crystal & symmetry & functional & Y 4d electron count per atom (filled states) & occupied Y 4d band center relative to the Fermi level [eV] & Sc 3d electron count per atom (filled states) & occupied Sc 3d band center relative to the Fermi level [eV] & Ge 4s electron count per atom (filled states) & occupied Ge 4s band center relative to the Fermi level [eV] \\
\hline
Y$_2$Sc$_4$Ge$_3$O$_2$ & I4/mmm & r2SCAN & 1.9 & -2.65 & 1.7 & -2.94 & 1.4 & -8.74 \\